Calculated properties

Within DFT (PBE), ScInAl4N6 (Cm) ((001) plane strained biaxially by -1.5%) is found to have a longest N–X distance (X = first-shell neighbor) of 2.205 Å and a (001) out-of-plane strain of 1.133 %.
SrCo2As2 (I4/mmm) was studied in DFT (PBE), where its bulk resistivity × MFP, directional mean equals 14.03 10⁻¹⁶ Ω m², its bulk resistivity × MFP, basal plane equals 11.84 10⁻¹⁶ Ω m² and its ρλ product along [001] equals 22.27 10⁻¹⁶ Ω m².